## triclinic C16H18N4O4 (P-1, triclinic)
r2SCAN+rVV10 results
b-axis hole effective mass: 2.5 m₀

## monoclinic dialuminum trisulfide (C2/m, monoclinic)
r2SCAN results
hole effective mass m_h* at 6° from [001]: 0.55 m₀
hole eff. mass (6° from bc-plane normal): 2.5 m₀
b-axis hole effective mass: 6.6 m₀

## Cs3MnH5 (I4/mcm)
r2SCAN results
hole effective mass in the ab plane: 0.94 m₀
c-axis hole effective mass: 0.81 m₀

## monoclinic MnCaO2Cl (C2/m, monoclinic)
r2SCAN+U results
b-axis hole effective mass: 2.4 m₀
hole effective mass at 3° from [101]: 17 m₀

## monoclinic C10H8O6Zn (C2/c, monoclinic)
r2SCAN+rVV10 results
hole effective mass at 20° from [101]: 6.7 m₀
b-axis hole effective mass: 14 m₀
hole effective mass at 23° from [10−1]: 17 m₀

## rhombohedral VIn2Br6 (R3, rhombohedral)
r2SCAN+U+rVV10 results
hole effective mass in the ab plane: 7.1 m₀
c-axis hole effective mass: 16 m₀

## rhombohedral Al2HgSrBr8 (R-3, rhombohedral)
r2SCAN+rVV10 results
hole effective mass in the ab plane: 6.1 m₀

## monoclinic Re2AgRbO8 (C2/m, monoclinic)
r2SCAN results
b-axis hole effective mass: 4.5 m₀
effective hole mass along a direction tilted 5° from the normal to the a–b plane: 50 m₀

## C6H8O4 (P-1)
r2SCAN+rVV10 results
hole effective mass m_h* at 17° from [001]: 4.1 m₀
hole effective mass at 10° from [110]: 5.0 m₀
hole effective mass at 29° from [1−10]: 7.0 m₀

## CsAcW2O7 (P4/mmm)
r2SCAN+U results
hole effective mass in the ab plane: 1.4 m₀

## C12H11IN2O (P-1)
r2SCAN+rVV10 results
hole mass 15° off the a-axis: 3.6 m₀
hole effective mass at 26° from [11−1]: 7.4 m₀
hole effective mass at 8° from [1−1−1]: 13 m₀

## monoclinic SnPt2S6 (C2/m, monoclinic)
r2SCAN+rVV10 results
hole mass 5° off the a-axis: 0.71 m₀
b-axis hole effective mass: 1.8 m₀
effective hole mass along a direction tilted 5° from the normal to the a–b plane: 3.7 m₀

## triclinic C22H18Cl2N2Pd (P-1, triclinic)
r2SCAN+rVV10 results
effective mass of holes at 21° to the b-axis: 20 m₀
effective mass of holes in the [01−1] direction: 35 m₀

## orthorhombic MoAlSr4O8 (Cmmm, orthorhombic)
r2SCAN+U results
hole effective mass along a: 24 m₀

## orthorhombic Cs2BiWO8P (Ibca, orthorhombic)
r2SCAN results
hole effective mass along a: 0.78 m₀
b-axis hole effective mass: 7.2 m₀

## orthorhombic molybdenum(V) fluoride (Pbcm, orthorhombic)
r2SCAN+U+rVV10 results
c-axis hole effective mass: 6.3 m₀

## La3YbO4Se3 (Amm2)
r2SCAN results
hole effective mass along a: 0.54 m₀
b-axis hole effective mass: 1.8 m₀
c-axis hole effective mass: 16 m₀

## trigonal OsTlNaF6 (P312, trigonal)
r2SCAN results
c-axis hole effective mass: 36 m₀

## monoclinic TaKS4 (C2/c, monoclinic)
r2SCAN+rVV10 results
b-axis hole effective mass: 1.7 m₀
hole effective mass at 5° from [10−1]: 2.1 m₀
hole effective mass at 4° from [101]: 2.9 m₀

## Lu(CO3)(OH) (P212121)
r2SCAN results
hole effective mass along a: 1.9 m₀
b-axis hole effective mass: 5.3 m₀

## orthorhombic Cu2Sr3O5 (Immm, orthorhombic)
r2SCAN results
b-axis hole effective mass: 0.37 m₀
c-axis hole effective mass: 5.5 m₀
hole effective mass along a: 35 m₀

## monoclinic Nd2O4 (C2/m, monoclinic)
r2SCAN results
b-axis hole effective mass: 0.95 m₀
hole eff. mass (11° from bc-plane normal): 1.8 m₀
hole effective mass m_h* at 11° from [001]: 4.2 m₀

## tetragonal ZrCdLi2F8 (I-4, tetragonal)
r2SCAN results
hole effective mass in the ab plane: 25 m₀
c-axis hole effective mass: 11 m₀

## monoclinic LiK5Br6 (C2/m, monoclinic)
r2SCAN+rVV10 results
effective mass of holes in the [101] direction: 2.8 m₀
b-axis hole effective mass: 3.5 m₀
effective mass of holes in the [10−1] direction: 3.5 m₀

## monoclinic RePdCl6 (C2/m, monoclinic)
r2SCAN+rVV10 results
c-axis hole effective mass: 1.7 m₀
hole effective mass perpendicular to the bc plane: 3.0 m₀

## tetragonal VZnAgO4 (I-4, tetragonal)
r2SCAN results
hole effective mass in the ab plane: 7.2 m₀
c-axis hole effective mass: 8.9 m₀

## rhombohedral InScTl2F6 (R-3, rhombohedral)
r2SCAN results
hole effective mass in the ab plane: 2.8 m₀
c-axis hole effective mass: 1.8 m₀

## monoclinic CoBa2O4 (P21/c, monoclinic)
r2SCAN+U results
c-axis hole effective mass: 4.2 m₀
b-axis hole effective mass: 17 m₀

## tetragonal Mg2KRbSb2 (P4mm, tetragonal)
r2SCAN+rVV10 results
hole effective mass in the ab plane: 0.42 m₀
c-axis hole effective mass: 12 m₀

## OsTe2Cl12 (P-1)
r2SCAN+rVV10 results
b-axis hole effective mass: 1.6 m₀
effective hole mass along a direction tilted 13° from the normal to the a–b plane: 46 m₀

## triclinic NiLiNa2Cl6 (P1, triclinic)
r2SCAN+U results
hole effective mass at 12° from [01−1]: 1.2 m₀
hole effective mass at 12° from [011]: 5.2 m₀
hole eff. mass (4° from bc-plane normal): 29 m₀

## KLiCoO3 (Cmcm)
r2SCAN+U results
c-axis hole effective mass: 6.1 m₀
hole effective mass along a: 6.7 m₀
b-axis hole effective mass: 11 m₀